First-principles data

At the r2SCAN meta-GGA level, a selenium substitutional on nitrogen (SeN) in α-silicon nitride (6c site, 3-fold coordinated by silicon, average site–Si distance 1.73 Å) shows a net atomic charge of Se from Bader analysis, defect charge state +1 of -1.45 e, a net atomic charge of Se from Bader analysis, defect charge state -1 of -1.41 e, a net atomic charge of Se from Bader analysis, defect charge state -2 of -1.21 e and a net atomic charge of Se from Bader analysis, defect charge state -3 of -1.14 e. At the r2SCAN meta-GGA level, a selenium substitutional on nitrogen (SeN) in aluminum nitride (remark: this charge state isn't settled; may be far off, from a poor partition) shows a net atomic charge of Se from Bader analysis, defect charge state -1 of -1.69 e. According to r2SCAN meta-GGA, a selenium substitutional on arsenic (SeAs) in aluminum arsenide has a net atomic charge of Se from Bader analysis, defect charge state +1 of -1.58 e.